Calculated properties

Within PET-OMat-S (machine-learned potential), scandium on the niobium site in beta-niobium hemicarbide [No. 162] (1 of 18 replaced) is found to have a substitutional energy of 0.01 eV.